Simulation summary

With revTPSS, we obtain for VNbTaN₃ (P-6, No. 174) (-3% isotropic strain within the (0001) plane) (remark: doubtful: the k-mesh, or the interpolation on it, may be too coarse) a density of states within about 0.2 eV of the Fermi level of 0.202 states/eV per atom.

Calculations on ordered W₀.₇₅Mo₀.₂₅O₃ (P4/mmm, No. 123) with LAK yield a volume of 13.9 Å³/atom.

Calculations on RuSrBaO₄ (I4mm, No. 107) (+2% biaxial (001) strain at constant perpendicular cell length) with DFT (PBE) yield a density of states within about 0.2 eV of the Fermi level of 0.680 states/eV per atom, an energy relative to the unstrained cell of 11.10 meV/atom and a mean in-plane stress, positive in tension of 5.479 GPa.

Calculations on Y₃BePS₄ (P-43m, No. 215) (-3% isotropic strain within the (001) plane) with PW91 yield a volume of 22.0 Å³/atom.

Calculations on spinel germanium nitride with DFT (PBE) (remark: doubtful) yield an energy relative to the P63/m structure of 72.89 meV/atom.

With r2SCAN meta-GGA, we obtain for Bi₂PrO₄I (P4/mmm, No. 123) (at 16 GPa) a net moment of 0.24 μB/atom.

With DFT (PBEsol), we obtain for Zn5S3Se2 (R3m) a hole mass (harmonic mean over directions) of 0.330 m_e.

Calculations on ordered Mg₀.₅Zn₀.₅O (R-3m, No. 166) with MACE-MPA-0 (machine-learned potential) yield an energy relative to the Pmc21 structure of 42.30 meV/atom.

Calculations on scandium tantalate (ScTaO₄) (C2/c, No. 15) with DFT (PBEsol) yield an energy relative to the P-4m2 structure of -73.81 meV/atom.

Calculations on GaBa₆N₅ (P6₃/mcm, No. 193) with DFT (PBE) yield a volume of 25.2 Å³/atom.

Calculations on Ti3Nb2Ru5 (P2/m) with MACE-MPA-0 (machine-learned potential) yield a shear modulus (Hill average) of 66.98 GPa, a Young's modulus (Hill average) of 182.0 GPa, a Poisson's ratio (Hill average) of 0.359, a longitudinal speed of sound in a polycrystal of 5.767 km/s, a transverse speed of sound in a polycrystal of 2.706 km/s and an elastic Debye temperature of 366.4 K.

With PBE+D4, we obtain for strontium nitride chloride (Sr₂NCl) (R-3m, No. 166) an energy of formation of -1.54 eV/atom.

With r2SCAN meta-GGA, we obtain for Sn₄RuMg (I4/mcm, No. 140) (+2.4% isotropic strain within the (001) plane) (remark: doubtful) a density of states within about 0.4 eV of the Fermi level of 0.253 states/eV per atom.

Calculations on AlBiO₃ (R3m, No. 160) (-2% isotropic strain within the (0001) plane) with PET-MAD-S 1.6 (machine-learned potential) yield a volume of 10.8 Å³/atom.

Calculations on InGaN2 (R-3m) (at 8 GPa) with GFN1-xTB (tight binding) yield a volume of 11.9 Å³/atom.

With DFT-LDA, we obtain for Hg2TeS (R-3m) a density of states within about 0.2 eV of the Fermi level of 0.434 states/eV per atom, a mean Fermi velocity of 6.416 10⁵ m/s, a shear modulus (Hill average) of 24.94 GPa, a Young's modulus (Hill average) of 68.17 GPa, an elastic constant C12 of 64.84 GPa and an elastic constant C33 of 111.5 GPa.

With PW91, we obtain for HfMoCN (P3m1) an energy of formation of -0.82 eV/atom.

With DFT (PBE), we obtain for VFeB (Pmma) a lattice constant a of 9.930 Å, a lattice constant b of 2.978 Å and a lattice constant c of 5.794 Å.

Calculations on Zn₃SnSe₂Te₂ (Pm, No. 6) with rev-vdW-DF2 yield an energy of formation of -0.31 eV/atom.

Calculations on ZnGa2 (I4/mcm) with DFT (PBE) yield a volume of 18.0 Å³/atom.

With MACE-MPA-0 (machine-learned potential), we obtain for AlIn₂Cu₃O₆ (C2/m, No. 12) (+4.5% isotropic strain within the (010) plane) a volume of 13.7 Å³/atom.

Calculations on VZrN₂ (P4/mmm, No. 123) with DFT (PBEsol) yield a lowest optical phonon at the zone centre (negative if imaginary) of 148.0 cm⁻¹.

With DFT (PBE), we obtain for Zn₂MgTe₃ (P3m1, No. 156) a calculated smallest direct gap of 1.445 eV.

Calculations on AlCuNb₂ (Pmmm, No. 47) (+1% isotropic strain within the (001) plane) with DFT (PBEsol) yield a volume of 15.6 Å³/atom.